According to HSE06, Au on Si's site next to Ge on Si's site in diamond cubic Si (Fd-3m) (charge 0, spin 3/2, about C3v symmetry, nucleus: Au with 3 Si at 2.42 Å and 1 Ge at 2.52 Å, part of the defect and with the most spin) (remark: transition-metal guests' couplings missed their lab check; the ground state is unsure; the orbital term is left out, and may be large) has an A_iso(¹⁹⁷Au) of -42.5 MHz and a ¹⁹⁷Au anisotropic hyperfine coupling b (A∥ = a + 2b) of -0.84 MHz.
According to PBEsol on HSE06 geometries, Au on C's site in C (Fd-3m) (charge -1, spin 1, about C3v symmetry, nucleus: Au with 6 C at 1.89 to 2.54 Å, part of the defect and with the most spin) (remark: transition-metal guests' couplings missed their lab check; the orbital term is left out, and may be large) has an A_iso(¹⁹⁷Au) of -31.0 MHz and a ¹⁹⁷Au anisotropic hyperfine coupling b (A∥ = a + 2b) of -17.6 MHz.